DFT results

| Formula | Symmetry | Case | Theory | Remark | Result |
|---|---|---|---|---|---|
| CsRbCdSnTe$_{4}$(021) slab | Fdd2, no. 43 | - | r2SCAN+rVV10 | - | surface formation energy 0.22 J m⁻² |
| MoBO₃ | R3̄c | - | r2SCANh | - | volume 10.0 Å^3/atom |
| GdAuO$_{3}$(010) slab | Pnma, no. 62 | - | r²SCAN | - | surface formation energy 0.67 J m⁻² |
| 2H-CuScO$_{2}$(10$\bar{1}$0) slab | P6$_{3}$/mmc, no. 194 | - | r²SCAN | - | surface formation energy 0.91 J m⁻² |
| Pt4AsTe2 | R3m | - | r2SCAN+D4 | - | bulk modulus 64 GPa |
| Sr2AuO3 | C2/m | - | r2SCAN+rVV10 | - | volume 16.0 Å^3/atom |
| Pt$_{4}$Zn$_{3}$Ga | Pmmm, no. 47 | - | optB86b-vdW | - | ρ 15.05 g/cc; energy relative to competing phases 21 meV/atom; density of states at the Fermi energy 0.22 per eV per atom |
| GaGeCN(11$\bar{2}$6) slab | R3m, no. 160 | - | r²SCAN | may be polar | surface formation energy 2.52 J m⁻² |
| MgBe$_{4}$Te$_{4}$S | P3m1, no. 156 | carriers: holes | full matrix elements in PBEsol, on HSE06's bands | - | mobility of holes computed using the full matrix elements 220 cm²/Vs |
| VW(101) slab | Cmmm, no. 65 | - | PBEsol | - | surface formation energy 3.54 J m⁻² |
| RbBaP | P6$_{3}$/mmc, no. 194 | - | HSE06 | - | theoretical E$_{g}$^dir 1.57 eV; theoretical band gap with SOC 1.31 eV |
| Pb2ScNbO6 | Pa-3 | - | r2SCAN with the gap of HSE06, with independent particles | - | extinction coefficient κ of the film at a wavelength of 193 nm 1.63; film refractive index at 193 nm 2.41 |
| ScMnRh$_{2}$(102) slab | P4/mmm, no. 123 | - | r²SCAN | - | surface formation energy 1.88 J m⁻² |
| Ca$_{3}$Ni$_{2}$Ga$_{3}$(041) slab | Cmcm, no. 63 | nonmagnetic calculation | r²SCAN | - | work function 2.74 eV |
| MnFe$_{3}$Co$_{4}$ | Im$\bar{3}$m, no. 229 | - | r²SCAN | - | maximum local moment m$_{max}$ 3.30 μB; volume magnetization μ$_{0M}$ 2.39 T; magnitude of the spin polarisation P at the Fermi energy 64 %; lowest energy among non-FM spin configurations, referenced to FM 198 meV per magnetic atom |
| Mn$_{3}$FeTe$_{4}$ | P$\bar{3}$m1, no. 164 | double counting: fixed, bands: r2scan, kelvin: 600, wavelength: 5000 | r2SCAN+DMFT at 600 K with no U on the anions and a fixed double counting, paramagnetic, from the conductivity under 0.5 eV | - | DMFT plasma energy from the partial conductivity sum rule with a cutoff of 0.5 eV 2.70 eV |
| Ga$_{2}$AlN$_{3}$ | P3m1, no. 156 | temperature: 300 | Boltzmann equation in PET-MAD, on a structure that the potential relaxed and DFT didn't | - | relative coherence contribution to the lattice thermal conductivity at room temperature (BTE, machine-learned potential) 0.52 %; relative weight of the four-phonon channel in the scattering of phonons that carry heat, from MLIP-based Boltzmann transport at room temperature 2.8 %; cutoff MFP giving half of the total lattice thermal conductivity at room temperature by the BTE with a machine-learned force field 226.2 nm; aa component of the lattice thermal conductivity tensor at room temperature (phonon Boltzmann equation, ML interatomic potential) 156.57 W/(m·K); b-axis lattice thermal conductivity at room temperature (machine-learned interatomic potential, phonon BTE) 156.57 W/(m·K); lattice contribution to the c-axis thermal conductivity at room temperature from Boltzmann transport theory with a machine learning potential (MLP) 108.80 W/(m·K) |
| Sb(BO$_{3}$)(TeO$_{3}$) | P3, no. 143 | - | DD-RSH-CAM with spin-orbit coupling | - | theoretical E$_{g}$^dir − E$_{g}$ (DD-RSH-CAM) 0.02 eV |
| Bi$_{2}$Ir$_{2}$O$_{7}$ | Imma, no. 74 | - | r²SCAN | - | magnetization M 0.00 Bohr magnetons per atom |
| Ta3Nb3V2Ir8Ge8 | Pmm2 | - | r²SCAN | - | bulk modulus 208 GPa |
| CsMgH$_{3}$ | R$\bar{3}$m, no. 166 | - | HSE06 | - | theoretical E$_{g}$^dir 4.26 eV |
| Na5CuSb2 | Pmma | - | HSE06+D3 | - | E$_{f}$ -0.37 eV per atom |
| BaZnGeO$_{4}$ | P6$_{3}$, no. 173 | - | r2SCAN+rVV10 | without LO-TO splitting | highest phonon wavenumber at q = 0 (without LO–TO splitting) 810 1/cm |
| hexagonal antiperovskite Ba$_{3}$SbN | - | - | HSE06 | - | theoretical bandgap 1.43 eV |